Computed values

Compound; System; Method; Remark; Result
bare Ru(0001); "(diisopropylamino)silane adsorbed on a full inhibitor layer of butanethiol (bound by BuSH → C4H9S* + ½ H2; 5.7 per nm²), 1.57 nm² cell"; transition-state theory on optB88-vdW//r2SCAN+rVV10; "not checked against measurements; with estimated vibrations"; log10 of the rate constant of molecular desorption in s⁻¹ (150 °C) 12.8
amorphous SiO₂ film surface with an areal OH density of 4.1/nm²; "pentakis(dimethylamido)tantalum adsorbed on a full inhibitor layer of (dimethylamino)trimethylsilane (bound by SiMe3(NMe2) + H* → SiC3H9* + C2H7N; 2.8 per nm²), 1.45 nm² surface unit cell"; transition-state theory on HSE06-D3(BJ)//r2SCAN+rVV10; "not checked against measurements; one patch of a glass that a learned potential made; the slab has a lower form; with estimated vibrations"; log10 of the rate constant of molecular desorption in s⁻¹ (150 °C) 12.4
amorphous Al₂O₃ film surface with an areal OH density of 7.2/nm²; "tetrakis(dimethylamido)molybdenum adsorbed on a full inhibitor layer of bis(dimethylamino)dimethylsilane (bound by SiMe2(NMe2)2 + H* → SiC4H12N* + C2H7N; 1.8 per nm²), 1.11 nm² surface unit cell"; transition-state theory on r2SCAN+rVV10; "not checked against measurements; one patch of a glass that a learned potential made; the slab has a lower form; with estimated vibrations"; log10 of the rate constant of molecular desorption in s⁻¹ (150 °C) 12.7
clean Mo(110); "tricarbonyl(cycloheptatriene)molybdenum adsorbed on a full inhibitor layer of (dimethylamino)trimethylsilane (bound by SiMe3(NMe2) → SiC5H14N* + ½ H2; 2.0 per nm²), 1.54 nm² surface unit cell"; transition-state theory on optB88-vdW//r2SCAN+rVV10; "not checked against measurements; it binds more strongly between the inhibitors; with estimated vibrations"; "log10 of the rate constant of molecular desorption in s⁻¹ (150 °C) 10.5; log10 of the rate constant of molecular desorption in s⁻¹ (250 °C) 11.9; log10 of the rate constant of molecular desorption in s⁻¹ (350 °C) 12.9"
amorphous HfO₂ film surface with an areal OH density of 6.7/nm²; "tetrakis(ethylmethylamido)hafnium adsorbed on a full inhibitor layer of acetic acid (bound by AcOH + OH* → C2H3O2* + H2O; 6.7 per nm²), less one molecule per cell,, 1.19 nm² surface unit cell"; transition-state theory on optB88-vdW//r2SCAN+rVV10; "not checked against measurements; crowded by its periodic images; one patch of a glass that a learned potential made; with estimated vibrations"; log10 of the rate constant of molecular desorption in s⁻¹ (150 °C) 10.7
bare W(110); "bis(ethylcyclopentadienyl)ruthenium adsorbed on a full inhibitor layer of butylphosphonic acid (bound by BuPO3H2 → PC4H10O3* + ½ H2; 5.4 per nm²), less one molecule per cell,, 1.48 nm² cell"; transition-state theory on optB88-vdW//r2SCAN+rVV10; "not checked against measurements; the reference layer relaxed to a lower form; with estimated vibrations"; "log10 of the rate constant of molecular desorption in s⁻¹ (150 °C) 10.5; log10 of the rate constant of molecular desorption in s⁻¹ (250 °C) 12.0; log10 of the rate constant of molecular desorption in s⁻¹ (350 °C) 13.0"
amorphous Si₃N₄ with 4.3×10¹⁴ cm⁻² NH₂ and 4.3×10¹⁴ cm⁻² NH; "HfCl4 adsorbed on a full inhibitor layer of benzenethiol (bound by PhSH + NH2* → C6H5S* + NH3; 3.4 per nm²), 1.16 nm² surface unit cell"; transition-state theory on r2SCAN+rVV10; "not checked against measurements; one patch of a glass that a learned potential made; the slab has a lower form; with estimated vibrations"; log10 of the rate constant of molecular desorption in s⁻¹ (150 °C) 12.3
bare TiN(100) slab; "(2,4-dimethylpentadienyl)(ethylcyclopentadienyl)ruthenium adsorbed on a full inhibitor layer of pyridine (bound by pyridine → C5H4N* + ½ H2; 4.5 per nm²), 1.78 nm² surface unit cell"; transition-state theory on optB88-vdW//r2SCAN+rVV10; "not checked against measurements; with estimated vibrations"; "log10 of the rate constant of molecular desorption in s⁻¹ (150 °C) 10.7; log10 of the rate constant of molecular desorption in s⁻¹ (250 °C) 12.3"